Computed values

Task: estimate the r2SCAN meta-GGA result for Mn-segregated Ru(0001)/wz-AlN(000-1) coincidence interface, N-terminated (optimal segregation site, A = 0.76 nm² per solute, coincidence lattice of 4:3 surface meshes, azimuthal rotation 30°, AlN strained by 0.5% and 0.5%) (remark: an idealized interface, with no sites tried inside the AlN).
Answer: shortest Mn-N distance from the solute 2.53 Å, shortest Mn-Ru distance from the solute 2.57 Å, shortest Mn-Al distance from the solute 2.98 Å, Bader charge on the Mn solute atom 0.92 e, m_Hirshfeld of the Mn solute 3.69 Bohr magnetons and Voronoi volume of the Mn solute 13.6 Å^3

Q: What does r2SCAN meta-GGA give for substitutional Mn on the Si site at the Si-terminated CoSi₂(111)/N-terminated WC-type TaN(0001) coincidence interface (optimal segregation site, A = 0.86 nm² per solute, coincidence lattice of 7:12 surface meshes, azimuthal rotation 10.9°, TaN strained by -2.2% and -2.2%) (remark: an idealized interface, with no sites tried inside the TaN; a lower structure may exist; the clean interface may be only metastable)?
A: The shortest Mn-N distance from the solute is 1.93 Å, the shortest Mn-Co distance from the solute is 2.45 Å, the shortest Mn-Ta distance from the solute is 2.59 Å, the shortest Mn-Si distance from the solute is 2.60 Å, the Bader charge on the Mn solute atom is 1.10 e and the m_Hirshfeld of the Mn solute is 2.99 Bohr magnetons.